First-principles data

According to r2SCAN+rVV10, the 180° domain wall on (10-10) in wurtzite Al0.833Zn0.083Hf0.083N (the zigzag inversion boundary IDB*, one random arrangement of 216 sites) has a unit-cell edge a of a single domain of 3.160 angstrom and a single-domain lattice constant c of 5.011 angstrom.

At the HSE06 level, La,Nb-codoped polar orthorhombic ZrO₂ (Pca2₁) with 3.12% La and 3.12% Nb on the cation sites (zero stress, one Zr₃₀LaNbO₆₄ special quasirandom structure (SQS)) (remark: not checked against measurements) shows an a-axis lattice constant of 5.285 angstrom, a b-axis lattice constant of 5.073 angstrom and a unit-cell parameter c of 5.100 angstrom.

At the LDA level, Ba₂ZrO₄ (Ruddlesden-Popper) ((001)-oriented film under +2% biaxial strain, space group P42/ncm, axes of the ideal Ruddlesden-Popper cell with a ≤ b) (remark: not checked against measurements) shows an a-axis lattice constant of 4.224 angstrom, a b-axis length of 4.224 angstrom, a c-axis length of 13.007 angstrom, a unit-cell volume per formula unit (V/Z) of 116.03 Å³ and an avg. ∠M–X–M (X = anion linking MX₆ octahedra) of 175.2 deg.

At the r2SCAN level, hexagonal Zn₀.₆₇Mg₀.₃₃O (layered, basal planes fixed flat) with 4.17% Na cation-site occupancy and a compensating O-site vacancy fraction of 2.08% (zero stress, one Zn₃₀Mg₁₆Na₂O₄₇ special quasirandom structure (SQS)) (remark: not checked against measurements) shows an a-axis lattice constant of 3.469 angstrom and a unit-cell parameter c of 4.337 angstrom.